{"compound": "crystalline niobium carbide–a-HfSiO4 interface", "method": "DFT-r2SCAN", "remark": "a learned potential made the glass", "work function of the separated electrode [eV]": 3.689, "W_sep (unrelaxed) [J m-2]": 1.141}